{"compound": "tantalum heminitride (Ta2N)", "space_group": "P-3m1", "system": "freestanding [0001]-oriented nanowire, 0.65 nm in diameter,, wire stoichiometry Ta8N4, 12 atoms in the 1D unit cell, temperature 300 K, axial current flow", "method": "RPBE on rescaled r2SCAN geometries", "remark": "not checked against measurements; another spin state competes", "ballistic conductance (Fermi level shifted by -0.2 eV) [G₀]": 1.40, "ballistic conductance (Fermi level shifted by -0.1 eV) [G₀]": 1.12, "ballistic conductance (Fermi level shifted by +0.1 eV) [G₀]": 1.48, "ballistic conductance (Fermi level shifted by +0.2 eV) [G₀]": 2.34}
{"compound": "WC", "space_group": "P-6m2", "system": "free-standing 0.43 nm diameter [0001] nanowire, 4 atoms per repeat, as W2C2, 300 K, current along the wire", "method": "RPBE on rescaled r2SCAN geometries", "remark": "not checked against measurements; partly reconstructed from the ideal cut; a lower magnetic state may have been missed; another spin state competes", "ballistic conductance [G₀]": 2.95, "ballistic conductance per cross-sectional area [×10¹⁵ S/m²]": 1.53, "ratio to the bulk's ballistic conductance per area": 6.70, "ratio to the bulk's conductivity (at the same constant relaxation time)": 7.97, "share of the ballistic conductance in the majority spin channel [%]": 55}